## WSe₂ with 10^19.85 arsenic dopant atoms per cubic centimetre, synthesized at 600 °C with the anion share set to 0.15
Our DFT code (r2SCAN) results
log₁₀(p/cm⁻³): 19.85
chemical-potential supersaturation: 0.243 eV

## 4H-SiC, doped with 10^18.3 cm⁻³ Al, grown at 1700 °C with anion share 1 and 10^−1 bar of hydrogen, annealed at 1200 °C
HSE06 defect energies in mass action results
remark: hydrogen from H2 or its compound with the anion, whichever gives it the lower chemical potential
log₁₀(p/cm⁻³): 17.26
log10 of the compensating charge concentration in cm⁻³: 12.62
chemical-potential supersaturation: -0.992 eV

## AlSb with 40% AlAs, doped with 10^19 cm⁻³ Be, grown at 800 °C with anion share 0.5
HSE (33% exact exchange) defect energies in mass action results
log₁₀(p/cm⁻³): 19.00
log₁₀ solid solubility (cm⁻³): 18.88
chemical-potential supersaturation: 0.0513 eV

## Ge with 50% Si, doped with 10^19.5 cm⁻³ Ga, grown at 475 °C
VASP (PBEsol) results
log₁₀(p/cm⁻³): 19.50
chemical-potential supersaturation: -0.148 eV

## ZnTe–CdTe mixed crystal with 20% CdTe and Li impurities at a density of 10^17 cm⁻³ (growth conditions: 750 °C, anion share 0.65)
VASP (PBEsol with hybrid band edges) results
log₁₀(p/cm⁻³): 16.94
acceptor level EA: 0.0457 eV
chemical-potential supersaturation: -0.690 eV

## MoS2 with 5% WS2, doped with 10^20.6 cm⁻³ Ta, grown at 800 °C with anion share 0.85 and 10^−4 bar of hydrogen, annealed at 675 °C
VASP (PBEsol with hybrid band edges) results
remark: hydrogen from H2 or its compound with the anion, whichever gives it the lower chemical potential
log₁₀(p/cm⁻³): 20.60
log₁₀ solid solubility (cm⁻³): 20.52
chemical-potential supersaturation: 0.208 eV

## ZnTe doped to 10^20.47 cm⁻³ with arsenic, grown at 1000 °C in 10^0 bar of hydrogen with the anion chemical potential a fraction 0.22 of the way from the anion-poor to the anion-rich limit, and subsequently annealed at 450 °C
HSE (33% exact exchange) defect energies in mass action results
log₁₀(p/cm⁻³): 20.12

## SnSe, doped with 10^20.4 cm⁻³ Na, grown at 500 °C with anion share 1
VASP (PBEsol with hybrid band edges) results
log₁₀(p/cm⁻³): 20.40
acceptor level EA: 0.00163 eV
log10 of the compensating charge concentration in cm⁻³: 17.8
chemical-potential supersaturation: 0.149 eV

## GaAs, doped with 10^19.55 cm⁻³ Be, grown at 900 °C with anion share 0.5
HSE (33% exact exchange) defect energies in mass action results
log₁₀(p/cm⁻³): 19.55
log10 of the compensating charge concentration in cm⁻³: 15.65
log₁₀ solid solubility (cm⁻³): 20.14
chemical-potential supersaturation: -0.286 eV

## SnS with 10^18 sodium dopant atoms per cubic centimetre, synthesized at 400 °C with the anion share set to 1
HSE (33% exact exchange) defect energies in mass action results
log₁₀(p/cm⁻³): 18.72
log10 of the compensating charge concentration in cm⁻³: 12.22
log₁₀ solid solubility (cm⁻³): 19.45
chemical-potential supersaturation: -0.300 eV

## AlSb with 10^17.8 beryllium dopant atoms per cubic centimetre, synthesized at 850 °C with the anion share set to 1
Our DFT code (r2SCAN) results
log₁₀(p/cm⁻³): 17.72
acceptor level EA: 0.0293 eV
chemical-potential supersaturation: -1.04 eV

## 4H-SiC, doped with 10^18.5 cm⁻³ B, grown at 1500 °C with anion share 1 and 10^0 bar of hydrogen
Our DFT code (r2SCAN) results
remark: hydrogen from H2 or its compound with the anion, whichever gives it the lower chemical potential
log₁₀(p/cm⁻³): 17.79
acceptor level EA: 0.165 eV
log10 of the compensating charge concentration in cm⁻³: 12.98
chemical-potential supersaturation: -0.176 eV

## magnesium-doped CuAlO₂ containing 50 mol% CuGaO₂, with a dopant concentration of 10^20.14 cm⁻³, after growth in 10^−2 bar of hydrogen at 900 °C, copper share 1 and anion share 0.7 followed by annealing at 600 °C
Our DFT code (r2SCAN) results
remark: hydrogen from H2 or its compound with the anion, whichever gives it the lower chemical potential
log₁₀(p/cm⁻³): 19.28
log10 of the compensating charge concentration in cm⁻³: 13.49

## silicon (dopant: gallium, concentration: 10^19.7 atoms/cm³, growth temperature: 1200 °C)
VASP (PBEsol with hybrid band edges) results
log₁₀(p/cm⁻³): 19.70
acceptor level EA: 0.0431 eV
chemical-potential supersaturation: -0.190 eV

## SnSe–SnS mixed crystal with 30% SnS and Na impurities at a density of 10^18.57 cm⁻³ (growth conditions: 300 °C, anion share 1)
VASP (PBEsol with hybrid band edges) results
log₁₀(p/cm⁻³): 18.59
log₁₀ solid solubility (cm⁻³): 19.51
chemical-potential supersaturation: -0.223 eV

## GaSb, doped with 10^19.45 cm⁻³ Sn, grown at 700 °C with anion share 0 and 10^−1 bar of hydrogen, annealed at 450 °C
Our DFT code (r2SCAN) results
log₁₀(p/cm⁻³): 19.86
log10 of the compensating charge concentration in cm⁻³: 15.91
log₁₀ solid solubility (cm⁻³): 20.53
chemical-potential supersaturation: -0.429 eV